First-principles data

| Formula | Space group | Case | Functional | Remark | Result |
|---|---|---|---|---|---|
| Ag3Br2Cl3 | Cm | - | DFT-PBEsol | - | volume 25 Å³/atom |
| LaMn6Sn4Ge2 (lanthanum manganese tin germanide) | P6/mmm | (10-11) facet, t_film = 12.2 Å | DFT-PBEsol | - | density of states within about 0.2 eV of the Fermi level 0.630 states/eV per atom; spin polarisation near the Fermi level -11.99 %; largest spin moment on one atom 3.129 μB |
| calcium orthovanadate | C2/m | Hf_V center, 1 of 8 replaced | hybrid DFT (HSE06) | - | lattice constant a 10.33 Å; lattice constant b 5.561 Å; lattice constant c 6.651 Å; mean distance from the doped site to its 4 nearest neighbours 1.949 Å; change in volume per atom 4.498 % |
| A7 antimony | - | Y_Sb center, doped with 6.25% yttrium | DFT-PBEsol | - | density of states within about 0.4 eV of the Fermi level 0.227 states/eV per atom |
| Ag2Cu7 intermetallic | I4/mmm | (0 0 1) facet, t_film = 15.2 Å | DFT (LDA) | doubtful: it includes the strain energy of another functional's geometry | surface energy 1.2 J/m2 |
| 4Ha-tantalum diselenide | - | Ru_Ta center (site 1 of 3), 1 of 16 replaced | optB86b-vdW | doubtful: the cells may differ in a second way, such as a distortion that only some of them made, so their differences needn't come from the stated change | density of states within about 0.4 eV of the Fermi level 0.549 states/eV per atom |
| VGeO4 | I41md | - | CHGNet 0.3.0 (machine-learned potential) | - | elastic constant C44 86.32 GPa; Poisson's ratio (Hill average) 0.319; longitudinal speed of sound in a polycrystal 7.394 km/s; transverse speed of sound in a polycrystal 3.814 km/s; elastic Debye temperature 588.9 K |
| Cs2PdSb2 (cesium palladium antimonide) | Cmcm | (0 1 0) facet, t_film = 15.1 Å | HLE17 | - | ionization energy 2.9 eV |
| Ru5Pt4 | I4/mmm | (001) surface, 3.8 Å film | r²SCAN+SOC | doubtful: it includes the strain energy of another functional's geometry | surface energy 2.6 J/m2 |
| NbCoSi (niobium cobalt silicide) | P4/nmm | - | DFT (r2SCAN) | - | volume 13 Å³/atom |
| Ir5In3 intermetallic | Cmmm | - | OFR2 | - | density of states within about 0.4 eV of the Fermi level 0.899 states/eV per atom |
| Cs2LiIrBr6 | P-3m1 | Cl substituting for Br, 1 in 18 | DFT-PBEsol | - | substitution energy -0.3 eV |
| InGa2AsSb2 | Pm | neutral Ga vacancy (site 1 of 4), 24-atom cell | DFT (r2SCAN) | - | mean outward shift of the defect site's first shell of neighbours -0.489 Å; largest shift of a host atom 2.022 Å |
| RhAl2 | P-62m | (10-10) surface, 6.1 Å film | optB88-vdW | - | density of states within about 0.2 eV of the Fermi level 0.476 states/eV per atom |
| TbTiSi (terbium titanium silicide) | P4/nmm | - | DFT (r2SCAN) | - | computed band gap 0.0 eV |
| TiSnPt2Se8 (titanium tin platinum selenide) | P3m1 | Al_Sn center, 1 of 4 replaced | OFR2 | - | density of states within about 0.4 eV of the Fermi level 0.278 states/eV per atom |